{"formula": "body-centered tetragonal Ga (110)", "case": "14.0 Å film", "xc": "HSE06", "work function [eV]": 4.24, "expt.": "Ga (Cmce): work function 4.35 eV (polycrystal, 273 K, photoemission)"}
{"formula": "ordered AgAl₀.₅Ga₀.₅S₀.₅Te₁.₅", "sg": "P1, triclinic", "xc": "PBEsol", "remark": "doubtful: two programs disagree under PBEsol", "highest zone-centre vibration of the computed cell [cm⁻¹]": 390.3}
{"formula": "InPd₇Ge₂", "sg": "I4/mmm, tetragonal", "xc": "PET-OMAD-S (machine-learned potential)", "volume [Å³ per atom]": 15.8}
{"formula": "Co₂Ag₃CuCa₄O₄S₄", "sg": "C222, orthorhombic", "xc": "MACE-MPA-0 (machine-learned potential)", "highest zone-centre vibration of the computed cell [cm⁻¹]": 492.7}
{"formula": "Al₄CuNi₂Pt", "sg": "Pmmm, orthorhombic", "xc": "r2SCAN+rVV10", "density of states within about 0.4 eV of the Fermi level [states/eV per atom]": 0.307}
{"formula": "Zr4PN2", "sg": "Cmcm", "xc": "r2SCAN+D3(BJ)", "density of states within about 0.4 eV of the Fermi level [states/eV per atom]": 0.434}
{"formula": "FeMoV₂ (110)", "sg": "Fm3̄m, cubic", "case": "4.1 Å film", "xc": "PBEsol", "surface energy [J/m²]": 2.97}
{"formula": "L12 Pt₃Mn", "case": "Mn-site Al, 1 in 8", "xc": "r2SCAN", "substitution energy [eV]": -0.75}